DD-RSH-CAM run on brannerite-type MgV2O6 (C2/m) finished: calculated band gap = 5.38 eV
r2SCAN+rVV10 run on Mo4C15O4N3Cl8 (Amm2) finished: calculated band gap = 0.00 eV
linear response in r2SCAN run on Sc2Si3 (Fdd2) finished: λep = 0.36
DFT (r2SCAN) run on Ir2PrSi2 (Pnma) finished: enthalpy of formation = -0.96 eV/atom
DFT (r2SCAN) run on GaSbO4 (I41md), temperature: 300 finished: lattice thermal conductivity κL in the c direction at 300 K from the phonon BTE with the r2SCAN functional = 28.28 W/(m·K)
DFT (PBEsol) run on ZnCd2YP3 (P63/mmc) finished: D_calc = 5.25 g cm⁻³, energy above the convex hull of competing phases = 37 meV per atom
PBEsol, with HSE06's band energies run on LiNbIrGa (F-43m), carriers: electrons finished: valley factor (electrons) = 3.0
DFT (r2SCAN) run on RuSb2O6 (P42/mnm), (101) facet finished: workfunction = 4.71 eV
DFT (r2SCAN) run on LuB2C2 (P4/mbm) finished: shear modulus = 128 GPa, Young's modulus = 314 GPa
r2SCAN+rVV10 run on ZnCdI4 (I41cd), (112) facet finished: surface energy σ = 0.20 J m⁻²
DFT (r2SCAN) run on Pd3H2 (R-3c), (0001) surface finished: surface energy σ = 0.68 J m⁻²
Boltzmann equation in PET-MAD, on a structure that the potential relaxed and DFT didn't run on ZnCaSbCl (P-3m1), temperature: 300 finished: Tr(κL)/3 at 300 K (BTE, ML interatomic potential) = 2.61 W/(m·K), MLIP-BTE lattice thermal conductivity κL in the best-conducting direction at 300 K = 3.69 W/(m·K), κL,avg (300 K, isotopically pure, BTE, MLIP) = 2.64 W/(m·K), average phonon linewidth-to-frequency ratio at 300 K from the Boltzmann transport equation with a machine-learned interatomic potential = 2.70 %, relative coherence contribution to the lattice thermal conductivity at 300 K (BTE, machine-learned potential) = 5.63 %, MLIP-BTE ratio of four-phonon to total scattering for heat-conducting modes at T = 300 K = 9.2 %
linear response in r2SCAN run on Sc4GeS3 (P4/mmm), spin-orbit: if heavy finished: λep = 0.53
r2SCAN, for the best-conducting or the mean polarisation run on Re3W6Ti (R-3m) (remark: above a zero of ε1 at 0.42 eV that is too damped to count) finished: lowest plasmon resonance energy (max-conductivity or avg. polarization) = 16.17 eV
DFT (r2SCAN) run on LaNi2Si2 (I4/mmm) finished: red-green coordinate a* minus yellow-blue coordinate b* = 1.0
hybrid DFT (HSE06) run on Ru2B (P42/mnm) finished: maximum on-site magnetic moment = 1.29 μ_B, saturation magnetization = 0.94 T